DFT results

NaLi2MoF6 (R-3); DFT-LDA (remark: doubtful: it includes the strain energy of another functional's geometry); heat of formation: -2.9 eV per atom
MgHg2Te3 (Imm2); r²SCAN; heat of formation: -0.5 eV per atom
LiYPdPb (F-43m); DFT-LDA; heat of formation: -0.7 eV per atom
TaAgCu2 (P4/mmm); PET-OMat-S (machine-learned potential); heat of formation: 0.1 eV per atom
ScNi2Si (P6_3/mmc); GGA-PBEsol; heat of formation: -0.8 eV per atom
Ca3Bi2 (P-3m1); GGA-PBEsol; heat of formation: -0.9 eV per atom [measured: formation enthalpy -0.928 eV/atom (La2O3 type (D5_2), 298 K)]
K2LiScI6 (I4/m); DFT-LDA (remark: doubtful: it includes the strain energy of another functional's geometry); heat of formation: -1.6 eV per atom
LiAgCl2 (P-4m2); AM05; heat of formation: -1.1 eV per atom
KAuCdS2 (P2/c); MACE-MPA-0 (machine-learned potential) (remark: doubtful: it relaxed to a cell whose proportions differ from the given one's by over 8%); heat of formation: -0.7 eV per atom
HfZrCu (P4/nmm); vdW-DF2; heat of formation: -0.2 eV per atom
In2GaSbAs2 (Imm2); GGA-PBEsol; heat of formation: -0.2 eV per atom
Nb2W (I4/mmm); HSE (remark: doubtful: it includes the strain energy of another functional's geometry); heat of formation: 0.0 eV per atom